Formula, Case, Method, Remark, Transition level above valence band of amorphous InGaZnO4 (+5/-1) [eV]
defect complex of an oxygen vacancy and an added nitrogen atom near the a-SiO2/a-InGaZnO4 heterointerface, 3.3 Å into the amorphous InGaZnO4 from interface 1, DFT-r2SCAN, one site in one model; the glass itself may hold the carrier; the passivant doesn't stay bonded at the defect; includes a wider rearrangement of the stack; an unsure charge correction; the same calculation in HSE06 missed its lab check, 1.39